When the reaction Nb(N(CH3)2)* + H* → Nb* + HN(CH3)2* on Si-terminated NbSi2(10-12) is calculated with rev-vdW-DF2 (remark: this method missed its lab check), the energy barrier measured from the isolated adsorbed reactants is 1.81 eV.

When an In atom (bonded to 5 O; 3.24 Å from the defect) at interstitial H (charge -1; as H on metal; nearest metals Ga at 1.8 Å, In at 2.0 Å, Zn at 2.3 Å, Ga at 2.9 Å and In at 3.2 Å) in InGaZnO4 in the amorphous phase is calculated with DFT-r2SCAN (remark: such values missed their lab check, which had only other elements; a learned potential made the glass; usually not the lowest form at this charge; includes a lasting rearrangement of the glass), the ¹¹⁵In NMR quadrupolar coupling parameter C_Q is 200 MHz and the EFG tensor asymmetry is 0.33.

When gaseous LuEt3 is calculated with PBE0-D3(BJ), the interatomic distance between the central lutetium atom and the carbon atom of the ligand is 2.277 angstrom, the IAO partial charge of the central Lu atom is 1.18 e and the QTAIM atomic charge q(Lu) at the central atom is 1.93 e.

When gaseous SiH3(nPr) (name: propylsilane) is calculated with ωB97M-V//ωB97X-D3(BJ), the energy change of the cation on relaxation from the neutral geometry is -0.95 eV.

When the model's 8 Al atoms bonded to twelve Ti in the electrode in a stack of amorphous HfO2 between Ti3AlC(001) electrodes is calculated with PBEsol on r2SCAN geometries (remark: atoms' shifts narrowly missed their lab check; one small model of the interface; the stack's own moments are left out; the frozen core made Al's shifts 12% off in test molecules), the mean ΔE_B(Al 2p) (initial state, relative to the electrode-interior mean) is 0.00 eV, the minimum Al 2p initial-state CLS with respect to the average line position in the electrode interior is -0.06 eV and the highest Al 2p binding energy shift without final-state screening, with zero at the mean line in the electrode interior is 0.07 eV.

We ran a collision-limit estimate on r2SCAN-D4//PBE0-D3(BJ) on the gas-phase reaction TeMeI → TeMe + I (remark: not checked against measurements; spin-orbit coupling is treated only roughly) and found that its log₁₀ of the upper-bound high-pressure-limit rate coefficient in s⁻¹ at 200 °C is -2.5, its log₁₀ of the upper-bound high-pressure-limit rate coefficient in s⁻¹ at 300 °C is 0.6 and its log₁₀ of the upper-bound high-pressure-limit rate coefficient in s⁻¹ at 400 °C is 2.8.

We ran r2SCAN+rVV10 on the reaction HCl(g) → HCl(surface, split or whole) on initially bare anatase TiO2(101), after adsorbing 0.9 HCl per nm² (1.16 nm² cell) (remark: not checked against measurements) and found that its mean energy change of the reaction on going from zero to this coverage is -1.08 eV.

We ran transition-state theory on rev-vdW-DF2//r2SCAN+rVV10 on tricarbonyl(trimethylenemethane)ruthenium adsorbed on a full inhibitor layer of ethanethiol (bound by EtSH → C2H5S* + ½ H2; 6.1 per nm²), less one molecule per cell, on bare Cu(111) surface (1.48 nm² slab cell, gas phase at 10 Pa) (remark: not checked against measurements; with estimated vibrations) and found that its lg θ_eq for molecular adsorption at 250 °C, with no reactions considered is -10.3.

When the gas-phase reaction Si(NMe2)3(OEt) → Si(NMe2)2(OEt) + NMe2 is calculated with a collision-limit estimate on CCSD(T)//PBE0-D3(BJ) (remark: not checked against measurements), the log₁₀ of the upper-bound high-pressure-limit rate coefficient in s⁻¹ at 200 °C is -25.9, the log₁₀ of the upper-bound high-pressure-limit rate coefficient in s⁻¹ at 300 °C is -17.8 and the log₁₀ of the upper-bound high-pressure-limit rate coefficient in s⁻¹ at 400 °C is -12.1.

We ran CCSD(T)//PBE0-D3(BJ) on the gas-phase reaction SiCpMe3 → SiMe3 + Cp (remark: not checked against measurements) and found that its DH_298 (bond dissociation enthalpy) is 320.8 kJ mol⁻¹.

We ran HSE06 (partly with r2SCAN force constants) + T-matrix and Boltzmann transport on substitutional Ca (CaC) in cubic diamond (C) (defect charge -1, spin moment 1 μ_B, 1×10²⁰ defects per cm³, phonon-electron scattering not included) (remark: the same calculation in r2SCAN missed its lab check on dopants that give free carriers; leaves out scattering by the defect's spin or reorientation; from a small supercell, whose images affect the defect strongly) and found that its mean defect-induced phonon scattering rate at 4 THz is 330 ns⁻¹, its mean defect-induced phonon scattering rate at 6 THz is 110 ns⁻¹, its mean defect-induced phonon scattering rate at 8 THz is 290 ns⁻¹, its mean defect-induced phonon scattering rate at 12 THz is 72 ns⁻¹, its mean defect-induced phonon scattering rate at 16 THz is 150 ns⁻¹ and its mean defect-induced phonon scattering rate at 24 THz is 130 ns⁻¹.

When an Al-site vacancy (VAl) in PtAl [P213] is calculated with DFT-r2SCAN, the Ω_rel (supercell size: 128 sites) is -4.6 Å³.

We ran r2SCAN+rVV10 on Hf0.5Zr0.5O2 in the monoclinic P21/c phase with cation-site fractions of 6.25% La and 3.12% Si and a compensating O-site vacancy fraction of 1.56% (stress-free, Zr15Hf14La2SiO63 SQS supercell, one configuration) and found that its tr(ε^S)/3 (static, relative) is 20.2, its lowest principal low-frequency permittivity at constant strain, electronic plus ionic is 16.9, its intermediate principal low-frequency dielectric constant at constant strain, ionic plus electronic is 20.5 and its maximum principal static dielectric constant, strain-clamped is 23.2.

We ran HSE06 (partly with r2SCAN force constants) + T-matrix and Boltzmann transport on Sb on Al's site in zinc-blende AlAs [F-43m] (charge +2, no free-carrier scattering) (remark: the same calculation in r2SCAN missed its lab check on dopants that give free carriers; the defect's scattering is probably a little low; from a small supercell, whose images affect the defect strongly) and found that its number density of defects degrading the 300 K lattice thermal conductivity by 10% is 3.3e+18 per cm³ and its number density of defects degrading the 300 K lattice thermal conductivity by 50% is 4.4e+19 per cm³.

We ran TASK on r2SCAN+rVV10 geometries on a shorted capacitor of monoclinic (P21/c) Hf0.5Zr0.5O2 (001) between W(110) electrodes (8 cation planes thick, ordered alloy, clamped to the polar phase's lattice, twofold axis a along the polar phase's long axis, bcc W strained to fit the film, abrupt single-domain model) (remark: the same calculation in HSE06 missed its lab check) and found that its electron injection barrier (average of top and bottom contacts) is 1.44 eV and its E_F − E_VBM (mean of both interfaces) is 3.67 eV.

When splitting of Co(CO)4* into Co(CO)3* + CO* on the mixed cobalt/silicon-terminated CoSi(100) surface is calculated with harmonic transition-state theory on r2SCAN+rVV10//rev-vdW-DF2 (remark: the same calculation in rev-vdW-DF2 missed its lab check on barriers; it probably has a faster way to split; no saddle was found on the path; the slab's lower magnetic state isn't used; a reactant or product has no intact minimum), the lg(k_rev/s⁻¹) at 300 °C, site-normalised, unit coverages is -1.5.

We ran LAK on r2SCAN geometries on a Zn atom (bonded to 5 O; 2.51 Å from the defect) at interstitial H (charge -1; as a hydroxyl; nearest metals Zn at 2.5 Å, In at 2.6 Å, In at 2.6 Å, Zn at 2.9 Å and Ga at 3.0 Å) in amorphous In-Ga-Zn oxide (In:Ga:Zn = 2:2:1) (remark: such values missed their lab check; a learned potential made the glass; metals trap two of the electrons, and in HSE06 such forms are almost never as stable as charge +1; includes a lasting rearrangement of the glass) and found that its ⁶⁷Zn quadrupole coupling constant (C_Q) is 12.6 MHz.

We ran ωB97M-V//ωB97X-D3(BJ) on the gas-phase dissociation WEtF5⁺ → WF5 + C2H5⁺ (remark: not checked against measurements) and found that its E_diss at 0 K is 0.15 eV.

We ran ωB97X-D3(BJ) on the gas-phase formation of Rh(SiCl3)(CO)2 and SiCl4 from RhCl(CO)2 and Si2Cl6 by silylation and found that its change in entropy from reactants to products at 298 K and 1 bar is -11.8 J/(mol K) and its ZPE correction to ΔH_rxn is -0.4 kJ mol⁻¹.

We ran PBEsol on rescaled r2SCAN geometries on a free-standing (100) slab, 1.95 nm thick, of IrAl [Pm-3m] (13 atomic layers thick, Al-terminated top and bottom, current in the [010] direction at 300 K) (remark: not checked against measurements; the relaxation wasn't fully converged) and found that its ballistic-limit G/W is 11.2 G₀/nm, its specific ballistic conductance G_b/A is 0.445 ×10¹⁵ S/m², its ballistic conductance per unit area normalised by its bulk value is 1.30, its conductivity relative to bulk at the same constant relaxation time is 0.999 and its G↑/(G↑ + G↓) in the ballistic limit (↑ = majority spin) is 57 %.

When Al(111) with one top-layer Al atom replaced by Ti is calculated with rev-vdW-DF2, the Δz of Ti from the topmost clean-surface atoms (positive outward) is -0.15 angstrom, the off-site displacement of Ti is 0.15 angstrom, the shortest Ti–Al distance is 2.76 angstrom, the q_Bader(Ti) is 0.80 e and the maximum host-atom displacement is 0.05 angstrom.

We ran DFT-HSE06 on a vacancy–vacancy defect pair (VO–VZr) in monoclinic ZrO2 [P21/c] (charge -3, spin 1/2, on the O site with 3 Zr at a mean 2.09 Å, about C1 symmetry, nucleus: O with 4 Zr at 2.16 to 2.28 Å, 2.25 Å from the atom with the most spin) and found that its oxygen-17 hyperfine interaction tensor eigenvalue closest to zero is -6.61 MHz, its ¹⁷O HFC principal value A_ii (second largest in magnitude) is -6.64 MHz, its largest-magnitude principal value of the ¹⁷O hyperfine tensor is -11.6 MHz and its core contribution to the ¹⁷O Fermi contact term is 0.90 MHz.

We ran r2SCAN+rVV10 on the reaction O-TaCl4* + H → O-TaCl3* + HCl (ligand's removal by a hydrogen atom; following O-H* + TaCl5 → O-TaCl4* + HCl; the grafted Ta is bonded to one O and one OH of the surface) on α-cristobalite SiO2(101) with a single-silanol surface concentration of 4.9 × 10¹⁴ cm⁻² (calculated in a cell of 1.63 square nanometers) and found that its saddle-point distance R(H···Cl) of the bond formed in the reaction is 2.02 angstrom, its saddle-point distance R(Ta···Cl) of the bond broken in the reaction is 2.28 angstrom and its lower bound on the imaginary barrier frequency ω‡ is 442 1/cm.

We ran scalar-relativistic CCSD(T) on the F–Xe pair (neutral atoms, isolated) (lowest electronic state found, head-on collision, vs. center-of-mass energy) (remark: not checked against measurements) and found that its distance of closest approach at 1000 eV is 0.492 angstrom and its distance of closest approach at 3000 eV is 0.324 angstrom.

We ran transition-state theory on optB88-vdW//r2SCAN+rVV10 on the reaction Ru(tmm)(CO)3 → Ru(tmm)(CO)2* + CO* (Ru(tmm)(CO)3 = tricarbonyl(trimethylenemethane)ruthenium) at a full inhibitor layer of acetylacetone (enol) (bound by Hacac → C5H7O2* + H*; 2.6 per nm²), less one molecule per cell, on clean C54-TiSi2(001) (1.57 nm² slab cell, gas phase at 10 Pa) (remark: not checked against measurements; from a constrained structure, not a true saddle; other bonds change too; the inhibitors move aside, over an unknown barrier; the product can fall back, so it assumes a further step that takes 1 s; the slab has a lower form; with estimated vibrations) and found that its log10 of the net rate per site in s⁻¹ at 150 °C, ignoring competing reactions is 4.2, its log10 of the net rate per site in s⁻¹ at 250 °C, ignoring competing reactions is 3.8 and its log10 of the net rate per site in s⁻¹ at 350 °C, ignoring competing reactions is 1.2.

When the reaction MoCp(CO)* → Mo(Cp)* + CO* on Mo(110) is calculated with rev-vdW-DF2 (remark: this method puts whole depositions too far uphill; close to its periodic image, so may depend on the cell's size), the reaction energy E_rxn, non-interacting separate adsorbates is 0.57 eV.

When an In atom (neighbours O at 2.07, 2.07 and 2.12 Å; nearest metal Zn at 2.99 Å; 3.38 Å from the defect) with the most spin in its sphere at an O vacancy holding one H (charge 0; as H on metal; the missing O was bonded to 3 In and 1 Zn; nearest metals Zn at 1.9 Å, In at 2.2 Å, In at 2.8 Å, In at 3.4 Å and Zn at 3.8 Å) in amorphous InGaZnO_x (In/Ga/Zn molar ratio 1/1/2) is calculated with HSE06 on r2SCAN geometries (remark: not checked against measurements; a learned potential made the glass; this method's Ga and In couplings were 30 to 70% too small in two measured radicals; the isotropic part lacks core polarization; this form is never the stable one in HSE06), the isotropic hyperfine interaction with the indium-115 nucleus is 4029 MHz, the principal value of A(¹¹⁵In) with the smallest magnitude is 3930 MHz, the middle eigenvalue of the In-115 hyperfine matrix (ordered by magnitude) is 3937 MHz and the ¹¹⁵In HFCC (largest-magnitude principal component) is 4221 MHz.

We ran scalar-relativistic MP2 on the Cr–Ga pair (neutral atoms, isolated) (lowest electronic state found, relative to the separated-atom limit) (remark: not checked against measurements) and found that its interaction energy at a separation of 2.2 Å is -0.226 eV and its interaction energy at a separation of 2.4 Å is -0.631 eV.

We ran B2GP-PLYP-D3(BJ)//ωB97X-D3(BJ) on the gas-phase dissociative ionization e⁻ + IrCp(SMe2) → IrCp⁺ + Me2S + 2 e⁻ (remark: not checked against measurements; a ground state's spin is unsure) and found that its thermodynamic threshold (T = 0 K) is 8.81 eV.

We ran rev-vdW-DF2 on solid In(C6H14NS)2Cl (C6H14NS has SMILES CN(C)CC(C)(C)[S-]) (molecular P212121 phase with a 4-formula-unit primitive cell) and found that its minimum intermolecular In–C distance is 4.31 angstrom.

When the As–Mo pair (neutral atoms, isolated) (for the lowest-energy unrestricted determinant found) is calculated with scalar-relativistic r2SCAN, the S² expectation value at an internuclear distance of 2.2 Å is 4.36.

When the non-polar Pbcn phase of HfO2 with 3.12% of the cations replaced by Gd and 3.12% by Nb (stress-free, Hf30GdNbO64 SQS supercell, one configuration) is calculated with HSE06 on r2SCAN+rVV10 geometries (remark: not checked against measurements; 4f levels left out), the theoretical VBM–CBM gap (counting any defect levels) is 5.22 eV.